Compound, Space group, Theory, Remark, E_f [eV/atom], lab value
TiHf3SSe7, P3m1, SCAN, doubtful: it includes the strain energy of another functional's geometry, -1.46, -
Tl4H3F, I4/mmm, HSE06, -, -0.03, -
Rb2ZnBr4, I4/mmm, AM05, -, -1.54, -
In3AlSbP3, Pm, PBEsol, -, -0.19, -
ZrV3C4, Pmm2, r2SCAN, -, -0.13, -
Nb3Ru4Ir, I4/mmm, r2SCAN, -, -0.20, -
Mg2PdAl, P63/mmc, r²SCAN+SOC, doubtful: it includes the strain energy of another functional's geometry, -0.51, -
Ti2VMoN2, Imm2, r2SCAN, -, -1.04, -
Y2InP, R-3m, r2SCAN, -, -1.19, -
Ag2ZnSiTe4, I-4, r2SCAN, -, -0.23, -
Mg2Cu, P63/mmc, r2SCAN, -, -0.02, Mg2Cu (Fddd): formation enthalpy -28.8 kJ/mol (298 K)
V5Zn, Cmmm, PET-OMAD-S (machine-learned potential), -, 0.02, -
RbNa2Bi, Fm-3m, HSE06, -, -0.43, -
Pb6ZnTe7, I4/mmm, MACE-MPA-0 (machine-learned potential), -, -0.37, -
WPtNi2, I-4m2, LDA, -, -0.23, -
B2CS, I-42d, PET-OMAD-S (machine-learned potential), -, -0.26, -